Simulation summary

| Formula | Symmetry | Method | Result |
|---|---|---|---|
| orthorhombic Mg3 Sc13 | #38 | r2SCAN | nearest-neighbour Mg–Mg distance 3.16 angstrom; nearest-neighbour Sc–Sc distance 3.21 angstrom |
| Ti6Nb2Al | C2/m | r2SCAN | Ti–Al nearest-neighbor distance 2.82 angstrom; Ti–Nb nearest-neighbor distance 2.82 angstrom |
| tetragonal Cd1 F6 Hg2 | #136 | r2SCAN | Cd–F nearest-neighbor distance 2.21 angstrom; Hg–F nearest-neighbor distance 2.26 angstrom |
| hexagonal F1 La1 Se1 | #187 | r2SCAN | La–F nearest-neighbor distance 2.42 angstrom; La–Se nearest-neighbor distance 3.21 angstrom |
| monoclinic Ca2 F8 V1 | #12 | r2SCAN+U | V–F nearest-neighbor distance 1.77 angstrom; Ca–F nearest-neighbor distance 2.24 angstrom |
| tetragonal Au1 Pd9 Sc2 | #123 | r2SCAN | Sc–Pd nearest-neighbor distance 2.78 angstrom; Pd–Au nearest-neighbor distance 2.80 angstrom; nearest-neighbour Pd–Pd distance 2.80 angstrom |
| CaMn6Ge6 | Immm | r2SCAN | nearest-neighbour Ge–Ge distance 2.48 angstrom; Mn–Ge nearest-neighbor distance 2.53 angstrom; Ca–Ge nearest-neighbor distance 2.82 angstrom |
| cubic As1 Ga1 V6 | #200 | r2SCAN | nearest-neighbour V–V distance 2.34 angstrom; V–As nearest-neighbor distance 2.64 angstrom; V–Ga nearest-neighbor distance 2.65 angstrom |
| triclinic Cs1 I6 In2 Pu1 | #1 | r2SCAN+rVV10 | Pu–I nearest-neighbor distance 3.06 angstrom; In–I nearest-neighbor distance 3.28 angstrom; Cs–I nearest-neighbor distance 3.73 angstrom |
| orthorhombic Pd1 Se2 Tl2 | #55 | r2SCAN+rVV10 | Pd–Se nearest-neighbor distance 2.49 angstrom; Tl–Pd nearest-neighbor distance 2.91 angstrom |
| tetragonal Ag1 O4 Ra2 Sc1 | #123 | r2SCAN | Ag–O nearest-neighbor distance 2.02 angstrom; Sc–O nearest-neighbor distance 2.10 angstrom; Ra–O nearest-neighbor distance 2.84 angstrom |
| orthorhombic B1 Co1 | #62 | r2SCAN | nearest-neighbour B–B distance 1.84 angstrom; Co–B nearest-neighbor distance 2.06 angstrom |
| trigonal Cl6 In1 Li1 V1 | #163 | r2SCAN+U | V–Cl nearest-neighbor distance 2.50 angstrom; In–Cl nearest-neighbor distance 2.53 angstrom; Li–Cl nearest-neighbor distance 2.67 angstrom |
| tetragonal Au1 Co1 Zr4 | #123 | r2SCAN | Zr–Co nearest-neighbor distance 2.80 angstrom; Zr–Au nearest-neighbor distance 2.99 angstrom |
| Fe3Rh2Ir6 | P-1 | r2SCAN | Fe–Ir nearest-neighbor distance 2.63 angstrom; Fe–Rh nearest-neighbor distance 2.65 angstrom; nearest-neighbour Ir–Ir distance 2.65 angstrom |
| orthorhombic Br5 Cl7 Sr6 | #38 | r2SCAN+rVV10 | Sr–Cl nearest-neighbor distance 2.86 angstrom; Sr–Br nearest-neighbor distance 3.01 angstrom |
| hexagonal Nd1 Zn5 | #191 | r2SCAN | nearest-neighbour Zn–Zn distance 2.59 angstrom; Nd–Zn nearest-neighbor distance 3.09 angstrom |
| monoclinic Ag2 Al3 Zn2 | #12 | r2SCAN | nearest-neighbour Zn–Zn distance 2.64 angstrom; nearest-neighbour Al–Al distance 2.66 angstrom; Zn–Al nearest-neighbor distance 2.66 angstrom; Ag–Al nearest-neighbor distance 2.73 angstrom |
| tetragonal Ag5 Cu1 | #123 | r2SCAN | Cu–Ag nearest-neighbor distance 2.69 angstrom; nearest-neighbour Ag–Ag distance 2.87 angstrom |
| monoclinic ordered TiPtSn0.5Si0.5 | #6 | r2SCAN | Ti–Pt nearest-neighbor distance 2.49 angstrom; Pt–Si nearest-neighbor distance 2.50 angstrom; Pt–Sn nearest-neighbor distance 2.63 angstrom |
| CsTaN2 | I-42d | r2SCAN | Ta–N nearest-neighbor distance 1.93 angstrom; Cs–N nearest-neighbor distance 3.39 angstrom |
| orthorhombic Ca3 Si4 Zn4 | #71 | r2SCAN | nearest-neighbour Si–Si distance 2.38 angstrom; Zn–Si nearest-neighbor distance 2.49 angstrom; Ca–Zn nearest-neighbor distance 3.05 angstrom; Ca–Si nearest-neighbor distance 3.06 angstrom |
| Ba4Sb2N | I4/mmm | r2SCAN+rVV10 | Ba–N nearest-neighbor distance 2.63 angstrom; Ba–Sb nearest-neighbor distance 3.53 angstrom |
| trigonal Mo1 Ta1 W1 | #156 | r2SCAN | W–Mo nearest-neighbor distance 2.75 angstrom; Ta–Mo nearest-neighbor distance 2.76 angstrom |